Simulation summary

Task: estimate the r2SCAN meta-GGA result for an O atom (bonded to 2 Ga and 1 Zn; 3.84 Å from the defect) at an O vacancy (charge +2; the missing O was bonded to 1 In, 2 Ga and 1 Zn; nearest metals Ga at 2.2 Å, Ga at 2.2 Å, In at 2.3 Å, Zn at 2.7 Å and In at 3.3 Å) in a-InGaZnO4 (remark: such values missed their lab check; a learned potential made the glass).
Answer: ¹⁷O quadrupole coupling C_Q (eQV_zz/h) 5.52 MHz and asymmetry ηQ of the quadrupole coupling tensor 0.19